gurimite (barium orthovanadate); strained cells' levels (r²SCAN, without spin-orbit coupling); electron deformation potential: 0.7 eV
CaBi4O9 (P2/c); strained cells' levels (r²SCAN, without spin-orbit coupling); electron deformation potential: 2.4 eV
AgCd2AlS4 (Pmn21), temperature: 600, bands: hse06, carriers: electrons, doping: 19; strained cells' levels (r²SCAN, without spin-orbit coupling); electron deformation potential: 4.4 eV
lithium metathiogermanate (Cmc21); strained cells' levels (r²SCAN, without spin-orbit coupling); electron deformation potential: 2.0 eV
Cu2CdCl4 (I-42m), temperature: 900, bands: hse06, carriers: electrons, doping: 19; strained cells' levels (r²SCAN, without spin-orbit coupling); electron deformation potential: 1.6 eV
CuAu-ordered silver indium sulfide; strained cells' levels (r²SCAN, without spin-orbit coupling); electron deformation potential: 4.2 eV
La2PdSe3 (Pnma); strained cells' levels (r²SCAN, without spin-orbit coupling); electron deformation potential: 1.6 eV
Mg2In2Se5 (P-3m1); strained cells' levels (r²SCAN, without spin-orbit coupling); electron deformation potential: 3.2 eV
Y3GaS6 (R3); strained cells' levels (r²SCAN, without spin-orbit coupling); electron deformation potential: 0.7 eV
Na2ZrS3 (C2/m); strained cells' levels (r²SCAN, without spin-orbit coupling); electron deformation potential: 2.5 eV
YVO2(SeO3)2 (P21/c); strained cells' levels (r²SCAN, without spin-orbit coupling); electron deformation potential: 0.6 eV
In4Se3 (Pnnm); strained cells' levels (r²SCAN, without spin-orbit coupling); electron deformation potential: 2.5 eV
Mg2SeS (R-3m), temperature: 600, bands: hse06, carriers: electrons, doping: 19; strained cells' levels (r²SCAN, without spin-orbit coupling); electron deformation potential: 1.3 eV
CuAlTe2 (I-42d); strained cells' levels (r²SCAN, without spin-orbit coupling); electron deformation potential: 6.0 eV
MgZn4Te5 (I-4), temperature: 600, bands: hse06, carriers: electrons, doping: 19; strained cells' levels (r²SCAN, without spin-orbit coupling); electron deformation potential: 6.6 eV
Cd2ZnSe2S (Cmc21); strained cells' levels (r²SCAN, without spin-orbit coupling); electron deformation potential: 4.9 eV